{"compound": "TiSi3O8", "space_group": "Fmm2", "system": "in the unit cell of GeSi3O8", "method": "DFT-PBE", "remark": "doubtful", "electron effective mass [m0]": 3.95}